Simulation summary

1. C2A (Ca2Al2O5) in #46, yttrium replacing calcium, site fraction 1/8: DFT (LDA) (remark: doubtful: the run may have ended in a false, metastable or unconverged electronic or spin state) cell spin magnetic moment 0.000 μ_B, largest local magnetic moment (spin contribution) 0.000 μ_B
2. A15 Nb3Sn in Pm-3n, Mo substituting for Nb, 1 in 24: DFT (r2SCAN) cell length a 5.294 angstrom, average nearest-neighbor distance at the 14-coordinate dopant site 3.056 angstrom, ΔV/V (per-atom volumes) -0.569 %
3. tetragonal AlPt3 in #127, silicon replacing platinum (site 3 of 3), site fraction 1/24: DFT-PBEsol ΔE_sub -0.88 eV
4. In3PSb2 in P3m1, neutral P-on-In antisite (site 4 of 6), 36-atom cell, from the pure elements: DFT-PBEsol E_form 2.07 eV